| crystal | symmetry | experimental value | functional | result |
|---|---|---|---|---|
| tetragonal CaHg2CdF8 | I-4m2 | - | r2SCAN shifted to the HSE06 gap | RI at 589 nm (polarization ⊥ c) 1.67; refractive index for 589 nm light polarised parallel to the c-axis 1.66 |
| CH8BN | Pnma | - | r2SCAN+rVV10 shifted to the HSE06 gap | a-axis refractive index at 589 nm 1.56; index of refraction for b-polarized light (589 nm) 1.57; refractive index for 589 nm light polarised parallel to the c-axis 1.53 |
| orthorhombic Sr2ZnAs2 | Ibam | - | r2SCAN+rVV10 shifted to the HSE06 gap | a-axis refractive index at 589 nm 3.42; index of refraction for b-polarized light (589 nm) 3.46; refractive index for 589 nm light polarised parallel to the c-axis 3.66 |
| CdMnInCl5 | C2/c | - | r2SCAN+U+rVV10 shifted to the HSE06 gap | n(589 nm) at 31° from c 1.92; index of refraction at 589 nm along a principal axis tilted 52° from a 1.94; index of refraction for b-polarized light (589 nm) 1.95 |
| triclinic RbTlFeCl4 | P-1 | - | r2SCAN+U+rVV10 shifted to the HSE06 gap | n(589 nm) at 13° from the b axis 1.81; index of refraction at 589 nm along a principal axis tilted 31° from a 1.83; n(589 nm) at 8° from c 1.85 |
| monoclinic Al2Si2O7 | C2/c | Al2Si2O7 (high-pressure phase): refractive index = 1.757 (at 589 nm, mean index, synthesised above about 100 kbar, possible OH content) | r2SCAN shifted to the HSE06 gap | index of refraction at 589 nm along a principal axis tilted 50° from a 1.62; n(589 nm) at 28° from c 1.63; index of refraction for b-polarized light (589 nm) 1.63 |
| orthorhombic DySI | Pmmn | - | r2SCAN+rVV10 shifted to the HSE06 gap | a-axis refractive index at 589 nm 2.36; index of refraction for b-polarized light (589 nm) 2.27; refractive index for 589 nm light polarised parallel to the c-axis 2.23 |
| NH4LiSO4 | Pna21 | refractive index = 1.437 (at 589 nm, only one index listed) | r2SCAN shifted to the HSE06 gap | a-axis refractive index at 589 nm 1.53; index of refraction for b-polarized light (589 nm) 1.52; refractive index for 589 nm light polarised parallel to the c-axis 1.51 |
| tetragonal CuBeP | P4/nmm | - | r2SCAN shifted to the HSE06 gap | RI at 589 nm (polarization ⊥ c) 4.21; refractive index for 589 nm light polarised parallel to the c-axis 4.07 |
| triclinic Co2Mn3Cr(PO4)6 | P1 | - | r2SCAN+U shifted to the HSE06 gap | n(589 nm) at 35° from c 2.06; index of refraction at 589 nm along a principal axis tilted 34° from a 2.14; refractive index n for 589 nm light polarised nearly perpendicular to (010) 2.20 |
| monoclinic C12H8Br2S | Pc | - | r2SCAN+rVV10 shifted to the HSE06 gap | index of refraction at 589 nm along a principal axis tilted 25° from a 1.63; index of refraction for b-polarized light (589 nm) 2.27; n(589 nm) at 32° from c 2.44 |
| FeBPO4(OH)2 | P3221 | - | r2SCAN+U shifted to the HSE06 gap | RI at 589 nm (polarization ⊥ c) 1.65; refractive index for 589 nm light polarised parallel to the c-axis 1.67 |
| monoclinic GaCr5Se8 | C2/m | - | r2SCAN shifted to the HSE06 gap | n(589 nm) at 13° from c 3.10; index of refraction for b-polarized light (589 nm) 3.54; index of refraction at 589 nm along a principal axis tilted 29° from a 3.90 |
| tetragonal AgBi2CuO2S2 | P-4m2 | - | r2SCAN shifted to the HSE06 gap + spin-orbit coupling | RI at 589 nm (polarization ⊥ c) 4.07; refractive index for 589 nm light polarised parallel to the c-axis 3.88 |
| K3SeF7 | P4/mbm | - | r2SCAN shifted to the HSE06 gap | RI at 589 nm (polarization ⊥ c) 1.58; refractive index for 589 nm light polarised parallel to the c-axis 1.59 |
| monoclinic Tm2O3 | C2/m | refractive index = 2.015 (B, at 589 nm) | r2SCAN shifted to the HSE06 gap | index of refraction at 589 nm along a principal axis tilted 9° from a 1.94; RI at 589 nm (close to the ab-plane normal) 1.98; index of refraction for b-polarized light (589 nm) 1.98 |
| rhombohedral ErY3S6 | R-3 | - | r2SCAN+rVV10 shifted to the HSE06 gap | RI at 589 nm (polarization ⊥ c) 2.45; refractive index for 589 nm light polarised parallel to the c-axis 2.41 |
| monoclinic Sr4GeN4 | C2/c | - | r2SCAN shifted to the HSE06 gap | index of refraction at 589 nm along a principal axis tilted 27° from a 2.49; index of refraction for b-polarized light (589 nm) 2.53; n(589 nm) at 12° from c 2.64 |
| Tl3Bi(PO4)2 | P-3m1 | - | r2SCAN shifted to the HSE06 gap | RI at 589 nm (polarization ⊥ c) 2.07; refractive index for 589 nm light polarised parallel to the c-axis 2.05 |
| triclinic BaAg2ZrBr8 | P-1 | - | r2SCAN+rVV10 shifted to the HSE06 gap | n(589 nm) at 16° from the b axis 2.07; n(589 nm) at 15° from c 2.11; index of refraction at 589 nm along a principal axis tilted 25° from a 2.19 |
| monoclinic SrTiSiO5 | C2/c | - | r2SCAN shifted to the HSE06 gap | refractive index along a* (λ = 589 nm) 1.92; index of refraction for b-polarized light (589 nm) 1.94; refractive index for 589 nm light polarised parallel to the c-axis 2.12 |
| monoclinic TlHP2O7 | P21/c | - | r2SCAN shifted to the HSE06 gap | index of refraction at 589 nm along a principal axis tilted 11° from a 1.68; n(589 nm) at 41° from c 1.74; index of refraction for b-polarized light (589 nm) 1.74 |
| rhombohedral CrNb3(PO4)6 | R3 | - | r2SCAN+U shifted to the HSE06 gap | RI at 589 nm (polarization ⊥ c) 1.84; refractive index for 589 nm light polarised parallel to the c-axis 1.82 |
| monoclinic KCeNbO5 | C2/c | - | r2SCAN shifted to the HSE06 gap | n(589 nm) nearly ⊥ bc 1.84; index of refraction for b-polarized light (589 nm) 1.89; n(589 nm) at 5° from c 2.01 |